Calculated properties

We ran a mean-field microkinetic model on RPBE//rev-vdW-DF2 (worse than guessing on published processes) on thermally activated (plasma-free) ALD of MoSi2 on tetragonal MoSi2(112) with Si termination, exposures in the order MoF5, SiCl4, H2 (doses: 10 Pa for 2 s then 100 Pa for 10 s then 100 Pa for 10 s, with 5 s purges) (remark: this model missed its lab check; growth from the precursor alone may be false; saturation is unsure, as dense layers rebuild the surface; no growth of MoSi2; that may be false, as this functional puts deposition too far uphill) and found that its net Mo loading per cycle at T = 100 °C is 0.00 atoms/nm² and its net Si loading per cycle at T = 100 °C is 0.00 atoms/nm².

We ran a mean-field microkinetic model on r2SCAN+rVV10//rev-vdW-DF2 (worse than guessing on published processes) on thermal ALD of Mo on Mo(110) from Mo(PhEt)2, then chd (doses: 10 Pa for 2 s then 100 Pa for 10 s, with 5 s purges, PhEt: ethylbenzene, chd: 1,3-cyclohexadiene) (remark: this model missed its lab check; the model has no sink for the precursor's carbon, so any that stays limits growth; no growth of Mo, with solid MoC favoured; that may be false, as this functional puts deposition too far uphill) and found that its net Mo loading per cycle at T = 100 °C is 0.00 atoms/nm² and its net Mo loading per cycle at T = 200 °C is 0.00 atoms/nm².

When thermal ALD of Mo3Si on Si-terminated Mo3Si(110) using MoF5 and then SiH3Cl (doses: 10 Pa for 2 s then 100 Pa for 10 s, with 5 s purges) is calculated with a mean-field microkinetic model on optB88-vdW//rev-vdW-DF2 (worse than guessing on published processes) (remark: this model missed its lab check; growth from the precursor alone may be false; some by-products' volatility is assumed; saturation is unsure, as dense layers rebuild the surface; self-limited growth, off the film's composition; the amount may depend on the film's assumed reach; the outcome rests on a by-product's vapour pressure, which is very unsure), the net Mo loading per cycle at T = 200 °C is 18 atoms/nm² and the net Si loading per cycle at T = 200 °C is 37 atoms/nm².